Simulation summary

| Formula | Symmetry | Method | Lattice parameter a [Å] | Lattice parameter c [Å] | Crystal density [g cm⁻³] | Nearest-neighbor distance averaged over all atoms [Å] | Distance from scandium to the closest atom in its first coordination shell [Å] | Largest Sc–ligand distance in the first coordination shell [Å] | experiment |
|---|---|---|---|---|---|---|---|---|---|
| ScCuSi | P6$_{3}$/mmc | r2SCAN | 4.037 | 6.749 | 4.761 | 2.513 | 2.878 | 2.878 | ScCuSi (TiNiSi type, Pnma): density = 4.81 g/cm³ (X-ray density, X-ray diffraction) |